Simulation summary

Compound	Space group	Functional	Formation energy [eV/atom]
monoclinic Mg1 Mo1 O6 Se1	P2_1, monoclinic	r2SCAN+U	-1.81
tetragonal Co1 F6 K1 Rb2	P4/m, tetragonal	r2SCAN+U	-2.75
tetragonal Co2 K1 O5 Y1	P-42_1m, tetragonal	r2SCAN+U	-2.05
tetragonal F1 Pd1 Sr1 Te1	P4/nmm, tetragonal	r²SCAN	-2.11
rhombohedral Li3 P7	R3c, rhombohedral	r²SCAN	-0.37
cubic Li2 Ni1 Pb1	F-43m, cubic	r²SCAN	-0.20
K2LiFe3Se4	P2	r²SCAN	-0.87
triclinic Ag1 Mn1 O6 Se2	P-1, triclinic	r²SCAN	-0.97
tetragonal H5 Na3 Ni1	P4/nmm, tetragonal	r²SCAN	-0.24
CuMn5Ge2O12	P1	r²SCAN	-1.83
RbHgNbF6	F-43m	r²SCAN	-2.98
monoclinic F6 Ni1 Sc1	C2, monoclinic	r2SCAN+U	-3.01
monoclinic Cl8 Nb1 Ti1	C2, monoclinic	r2SCAN+rVV10	-1.71
cubic Hg4 Pb3 Pd3	Im-3m, cubic	r2SCAN+rVV10	-0.12
MgCu2-type TmAl2	-	r²SCAN	-0.57
Ra2CoPdO4	I4/mmm	r2SCAN+U	-1.82